1. Th2Rh3Sn5 (Cmc21): DFT (r2SCAN) net magnetic moment 0.00 μB per atom
2. BaB2Se4 (Cccm): r2SCAN+rVV10 net magnetic moment 0.00 μB per atom
3. Cs2MgF4 (I4/mmm): DFT (r2SCAN) net magnetic moment 0.00 μB per atom
4. Pm4Si3 (I-43d): DFT (r2SCAN) (remark: 4f moments left out) net magnetic moment 0.00 μB per atom
5. titanium antimonide TiSb2 (I4/mcm): DFT (r2SCAN) net magnetic moment 0.00 μB per atom
6. lutetium iron silicide Lu3Fe2Si3 (Cmcm): DFT (r2SCAN) net magnetic moment 0.00 μB per atom
7. potassium calcium bromide K2CaBr4 (Pbam): DFT (r2SCAN) net magnetic moment 0.00 μB per atom
8. Ca3In(BO3)3 (R-3): DFT (r2SCAN) net magnetic moment 0.00 μB per atom
9. K2NiH5 (P4/mmm): DFT (r2SCAN) net magnetic moment 0.00 μB per atom
10. La2AgAuCd (Cmmm): DFT (r2SCAN) net magnetic moment 0.00 μB per atom
11. FeS2Cl5 (P1): DFT (r2SCAN) net magnetic moment 0.00 μB per atom
12. barium copper iridium oxide Ba2CuIrO6 (I4/m): DFT (r2SCAN) net magnetic moment 0.00 μB per atom
13. tantalum molybdenum nitride TaMoN (P4/nmm): DFT (r2SCAN) net magnetic moment 0.00 μB per atom
14. Fe2Al3Si (Fd-3m): BEEF-vdW net magnetic moment 0.00 μB per atom
15. NaCaBe2(BO3)2F (Cc): DFT (r2SCAN) net magnetic moment 0.00 μB per atom
16. rubidium lithium sulfide RbLiS (P4/nmm): DFT (r2SCAN) net magnetic moment 0.00 μB per atom
17. Ba3Ga4 (Immm): DFT (r2SCAN) (remark: the magnetic order is undecided) net magnetic moment 0.04 μB per atom
18. Cs2In2As2O (C2/m): r2SCAN+rVV10 net magnetic moment 0.00 μB per atom
19. HfIrZn intermetallic (Pnma): DFT (r2SCAN) net magnetic moment 0.00 μB per atom
20. Mg3Rh4Pb (R-3m): DFT (r2SCAN) net magnetic moment 0.00 μB per atom
21. calcium titanium oxide Ca2TiO4 (I4/mmm): DFT (r2SCAN) net magnetic moment 0.00 μB per atom
22. Hf4Ir7Si6 (Im-3m): DFT (r2SCAN) net magnetic moment 0.00 μB per atom
23. scandium gallium oxide ScGaO3 (P6_3/mmc): DFT (r2SCAN) net magnetic moment 0.00 μB per atom
24. RhCu8 intermetallic (I4/mmm): DFT (r2SCAN) net magnetic moment 0.00 μB per atom